Calculated properties

BaAg2SnSb2 (P-3m1) | r²SCAN+rVV10 | imaginary dielectric function ε_2 (interband only) at 0.5 eV: 16 | imaginary dielectric function ε_2 (interband only) at 0.75 eV: 20 | imaginary dielectric function ε_2 (interband only) at 1 eV: 21 | imaginary dielectric function ε_2 (interband only) at 1.25 eV: 30 | imaginary dielectric function ε_2 (interband only) at 1.5 eV: 43 | imaginary dielectric function ε_2 (interband only) at 2 eV: 30
cubic HfRhCu4 intermetallic (F-43m) | r²SCAN | imaginary dielectric function ε_2 (interband only) at 3 eV: 14 | imaginary dielectric function ε_2 (interband only) at 5 eV: 8.6
monoclinic Pd2TeSe3 (C2/m) | r²SCAN+rVV10 | imaginary dielectric function ε_2 (interband only) at 3 eV: 8.1 | imaginary dielectric function ε_2 (interband only) at 5 eV: 2.2
monoclinic nickel boride Ni5B2 (C2/c) | r²SCAN | imaginary dielectric function ε_2 (interband only) at 0.5 eV: 97 | imaginary dielectric function ε_2 (interband only) at 0.75 eV: 67 | imaginary dielectric function ε_2 (interband only) at 1 eV: 46 | imaginary dielectric function ε_2 (interband only) at 1.25 eV: 37 | imaginary dielectric function ε_2 (interband only) at 1.5 eV: 27 | imaginary dielectric function ε_2 (interband only) at 2 eV: 16
tetragonal Y3Pd12Ag intermetallic (P4/mmm) | r²SCAN | imaginary dielectric function ε_2 (interband only) at 3 eV: 19 | imaginary dielectric function ε_2 (interband only) at 5 eV: 8.3
triclinic NiSi3P2 (P1) | r²SCAN | imaginary dielectric function ε_2 (interband only) at 0.5 eV: 0.19 | imaginary dielectric function ε_2 (interband only) at 0.75 eV: 0.66 | imaginary dielectric function ε_2 (interband only) at 1 eV: 6.3 | imaginary dielectric function ε_2 (interband only) at 1.25 eV: 11 | imaginary dielectric function ε_2 (interband only) at 1.5 eV: 13 | imaginary dielectric function ε_2 (interband only) at 2 eV: 15
orthorhombic Ag3ZnAl4 intermetallic (Immm) | r²SCAN | imaginary dielectric function ε_2 (interband only) at 0.5 eV: 46 | imaginary dielectric function ε_2 (interband only) at 0.75 eV: 41 | imaginary dielectric function ε_2 (interband only) at 1 eV: 40 | imaginary dielectric function ε_2 (interband only) at 1.25 eV: 46 | imaginary dielectric function ε_2 (interband only) at 1.5 eV: 41 | imaginary dielectric function ε_2 (interband only) at 2 eV: 34
monoclinic Mg2Ag3 intermetallic (C2/m) | r²SCAN | imaginary dielectric function ε_2 (interband only) at 3 eV: 7.0 | imaginary dielectric function ε_2 (interband only) at 5 eV: 2.7
tetragonal strontium iridium silver nitride Sr2IrAgN (P4/mmm) | r²SCAN | imaginary dielectric function ε_2 (interband only) at 3 eV: 8.3 | imaginary dielectric function ε_2 (interband only) at 5 eV: 2.9
orthorhombic sodium silver chloride NaAg3Cl6 (Cmmm) | r²SCAN+rVV10 | imaginary dielectric function ε_2 (interband only) at 0.5 eV: 35 | imaginary dielectric function ε_2 (interband only) at 0.75 eV: 7.6 | imaginary dielectric function ε_2 (interband only) at 1 eV: 7.8 | imaginary dielectric function ε_2 (interband only) at 1.25 eV: 3.3 | imaginary dielectric function ε_2 (interband only) at 1.5 eV: 0.94 | imaginary dielectric function ε_2 (interband only) at 2 eV: 2.0
rhombohedral ScPt2Zn2Ga2 intermetallic (R-3m) | r²SCAN | imaginary dielectric function ε_2 (interband only) at 3 eV: 12 | imaginary dielectric function ε_2 (interband only) at 5 eV: 8.0
tetragonal PdPt6Al intermetallic (P4/mmm) | r²SCAN | imaginary dielectric function ε_2 (interband only) at 0.5 eV: 135 | imaginary dielectric function ε_2 (interband only) at 0.75 eV: 83 | imaginary dielectric function ε_2 (interband only) at 1 eV: 47 | imaginary dielectric function ε_2 (interband only) at 1.25 eV: 37 | imaginary dielectric function ε_2 (interband only) at 1.5 eV: 28 | imaginary dielectric function ε_2 (interband only) at 2 eV: 21
monoclinic copper aluminum germanide Cu8Al2Ge (C2/m) | r²SCAN | imaginary dielectric function ε_2 (interband only) at 0.5 eV: 95 | imaginary dielectric function ε_2 (interband only) at 0.75 eV: 40 | imaginary dielectric function ε_2 (interband only) at 1 eV: 24 | imaginary dielectric function ε_2 (interband only) at 1.25 eV: 18 | imaginary dielectric function ε_2 (interband only) at 1.5 eV: 13 | imaginary dielectric function ε_2 (interband only) at 2 eV: 12
orthorhombic Sr2Pd4Sn3 intermetallic (Cmce) | r²SCAN | imaginary dielectric function ε_2 (interband only) at 0.5 eV: 83 | imaginary dielectric function ε_2 (interband only) at 0.75 eV: 53 | imaginary dielectric function ε_2 (interband only) at 1 eV: 35 | imaginary dielectric function ε_2 (interband only) at 1.25 eV: 24 | imaginary dielectric function ε_2 (interband only) at 1.5 eV: 20 | imaginary dielectric function ε_2 (interband only) at 2 eV: 10
orthorhombic Nb3Rh3Pt2 intermetallic (Pmmm) | r²SCAN | imaginary dielectric function ε_2 (interband only) at 3 eV: 22 | imaginary dielectric function ε_2 (interband only) at 5 eV: 11
monoclinic Ca4IrPt intermetallic (C2/c) | r²SCAN | imaginary dielectric function ε_2 (interband only) at 3 eV: 7.5 | imaginary dielectric function ε_2 (interband only) at 5 eV: 5.4
La6Ge2Te3S (C2/m) | r²SCAN+rVV10 | imaginary dielectric function ε_2 (interband only) at 3 eV: 7.5 | imaginary dielectric function ε_2 (interband only) at 5 eV: 8.8
Ti4GeSbN2 (P-6m2) | r²SCAN | imaginary dielectric function ε_2 (interband only) at 3 eV: 11 | imaginary dielectric function ε_2 (interband only) at 5 eV: 9.7
tetragonal scandium hafnium bismuth antimonide Sc2Hf2BiSb (I4mm) | r²SCAN | imaginary dielectric function ε_2 (interband only) at 0.5 eV: 62 | imaginary dielectric function ε_2 (interband only) at 0.75 eV: 39 | imaginary dielectric function ε_2 (interband only) at 1 eV: 19 | imaginary dielectric function ε_2 (interband only) at 1.25 eV: 16 | imaginary dielectric function ε_2 (interband only) at 1.5 eV: 15 | imaginary dielectric function ε_2 (interband only) at 2 eV: 14
orthorhombic Nb14IrPd intermetallic (Cmmm) | r²SCAN | imaginary dielectric function ε_2 (interband only) at 3 eV: 18 | imaginary dielectric function ε_2 (interband only) at 5 eV: 17
hexagonal Mg4Pt2InGa intermetallic (P-6m2) | r²SCAN | imaginary dielectric function ε_2 (interband only) at 0.5 eV: 18 | imaginary dielectric function ε_2 (interband only) at 0.75 eV: 26 | imaginary dielectric function ε_2 (interband only) at 1 eV: 19 | imaginary dielectric function ε_2 (interband only) at 1.25 eV: 13 | imaginary dielectric function ε_2 (interband only) at 1.5 eV: 10 | imaginary dielectric function ε_2 (interband only) at 2 eV: 17
orthorhombic iridium zinc boride Ir3ZnB2 (Pmma) | r²SCAN | imaginary dielectric function ε_2 (interband only) at 0.5 eV: 53 | imaginary dielectric function ε_2 (interband only) at 0.75 eV: 30 | imaginary dielectric function ε_2 (interband only) at 1 eV: 21 | imaginary dielectric function ε_2 (interband only) at 1.25 eV: 15 | imaginary dielectric function ε_2 (interband only) at 1.5 eV: 13 | imaginary dielectric function ε_2 (interband only) at 2 eV: 12
Ca2Pt3Ga4Sn (P-4m2) | r²SCAN | imaginary dielectric function ε_2 (interband only) at 3 eV: 8.0 | imaginary dielectric function ε_2 (interband only) at 5 eV: 6.2
orthorhombic MnRu3Ga2 intermetallic (Cmmm) | r²SCAN | imaginary dielectric function ε_2 (interband only) at 3 eV: 22 | imaginary dielectric function ε_2 (interband only) at 5 eV: 8.1